[HSE06] monoclinic gallium oxide, Li-S pair (LiGa–SO), charge +1, spin 1/2, on the Ga site with 4 O at a mean 1.84 Å and the O site with 3 Ga at a mean 1.91 Å, about C1 symmetry, nucleus: Li with 4 O at 1.79 to 2.22 Å, 1 S at 2.47 Å and 1 Ga at 2.50 Å, part of the defect, 2.47 Å from the atom with the most spin (remark: this charge is never the stable one): ⁷Li A-tensor eigenvalue with the smallest absolute value = 1.47 MHz, ⁷Li A-tensor eigenvalue with the second-largest absolute value = -1.73 MHz, largest-magnitude principal value of the ⁷Li hyperfine tensor = -2.01 MHz